We ran optB88-vdW on rev-vdW-DF2 geometries on an ordered monolayer of the carboxylic acid C13H23F3O2 (R-COOH → RCOO* + ½ H2, R = 12,12,12-trifluorododecyl) on bare Pt(111) substrate (remark: this kind of calculation missed its lab check) and found that its energetically most favorable coverage on a per-molecule basis (out of 3.75, 4.28 and 5) is 3.75 molecules/nm².